Calculated properties

When LaCu$_2$HgSi (I4mm) is calculated with HSE06 (remark: without LO-TO splitting), the maximum zone-center phonon frequency (no LO-TO splitting) is 301 cm^-1. When LaBN$_2$ (R$\bar{3}$m) is calculated with PET-MAD-S 1.6 (machine-learned potential), the VRH shear modulus G is 25.53 GPa, the E$_{VRH}$ is 70.68 GPa, the stiffness matrix element C11 is 155.8 GPa, the stiffness matrix element C12 is 60.45 GPa, the stiffness matrix element C13 is 73.84 GPa and the stiffness matrix element C33 is 198.9 GPa. We ran r2SCAN on Y$_4$AsBiSb$_2$ (Cmmm) (under biaxial strain of -3.6% in the (001) plane, other dimensions fixed) and found that its lowest optical phonon frequency at Γ (imaginary shown as negative) is 67.92 cm^-1. We ran HSE06 on KTl2TaO4 (Cm) and found that its lattice parameter a is 10.64 Å, its b is 6.489 Å, its c is 6.002 Å, its mass density is 6.483 g/cm^3, its mean nearest-neighbour distance is 2.109 Å and its ∠(a, c) of the conventional cell is 121.1 °. We ran r2SCAN on BaCdO$_2$ (P3$_1$21) (same cell size and shape as BaZnO$_2$) and found that its mean nearest-neighbour distance is 2.141 Å and its Cd-site bond length averaged over the 4 nearest neighbours is 2.096 Å. When ordered Zn$_{0.5}$Cd$_{0.5}$Al$_{1.5}$Ga$_{0.5}$O$_4$ (P$\bar{1}$) is calculated with PBEsol (remark: doubtful), the direction-averaged hole mass m$_h$ (harmonic mean) is 1.307 m_e. When ordered In$_{0.5}$Ga$_{0.5}$As (P4/nmm) is calculated with PET-OMAD-S (machine-learned potential), the ΔH$_f$ is -0.01 eV atom⁻¹. When Ti$_4$Ni$_4$In$_2$BiSb (I$\bar{4}$) (biaxially strained by -0.5% in the (001) plane) is calculated with GW (G0W0@r²SCAN), the calculated energy gap is 0.74 eV.